| Crystal | System | Functional | Remark | Energetically favoured charge state with EF at the top of the GaAs valence band [e] | Charge state with the lowest formation energy for EF at the CBM of GaAs [e] |
|---|---|---|---|---|---|
| O_i in the interface region of Al2O3 on Ga-terminated GaAs(001) | 0.7 Å into the GaAs from interface 2, the lower cation-terminated (001) face of GaAs against Al2O3, bonded to 4 Al at charge 0, bonded to 2 Al at charge -2 | TASK | one site in one model; shallow levels aren't counted; the defect moves or rebonds away from this site; its depth differs with its charge | 0.00 | -2 |